Computed values

GGA-PBEsol predicts that rhombohedral NiSi2TiV2 (R-3m) (-4.5% equibiaxial strain in (0001)) has an energy relative to the unstrained cell of 25.97 meV/atom and a mean in-plane stress, positive in tension of -4.971 GPa. MACE-MPA-0 (machine-learned potential) predicts that orthorhombic AgZn5 (Cmmm) (ε = -2.25% along [010], all other strain components zero) has an energy relative to the unstrained cell of 2.476 meV/atom and a uniaxial stress, positive in tension of -2.350 GPa.